r2SCAN run on low-density a-InGaZnO4 model with ρ = 5.53 g·cm⁻³, Zn atom (bonded to 4 O; 2.98 Å from the defect) at an O vacancy holding two H (charge +2; as one H on metal and a hydroxyl; the missing O was bonded to 1 In and 2 Ga; nearest metals Ga at 1.7 Å, In at 2.2 Å, Ga at 2.5 Å, Zn at 3.0 Å and Ga at 3.5 Å) (remark: not checked against measurements; a learned potential made the glass; without the cell's charged background, about 0.2 eV higher per unit of positive charge; with the core hole its sign may differ) finished: initial-state Zn 1s core-level binding energy shift relative to the Zn average in the defect-free film = -0.16 eV, initial-state Zn 1s core-level binding energy shift relative to the same atom in the defect-free structure = -0.08 eV